First-principles data

Pt2PdCoSi4 (Pm) | revTPSS | DOS near EF (about ±0.2 eV): 0.272 states/eV per atom
rock-salt ScS (Fm-3m) | DFT-PBE | DOS near EF (about ±0.2 eV): 0.543 states/eV per atom | mean Fermi velocity ⟨vF⟩: 7.135 10⁵ m/s | free-carrier plasma energy averaged over all directions: 6.513 eV | direction-averaged resistivity scaling figure of merit (ρ0λ): 8.701 10⁻¹⁶ Ω m²
AuSbPF (P3m1) | optB88-vdW | DOS near EF (about ±0.2 eV): 0.540 states/eV per atom | mean Fermi velocity ⟨vF⟩: 4.964 10⁵ m/s
Zr2MoRu3Si3 (Amm2) | DFT-PBEsol (remark: doubtful: the average over energy may be far from the value at the Fermi level itself, and can even change the other way) | DOS near EF (about ±0.2 eV): 0.574 states/eV per atom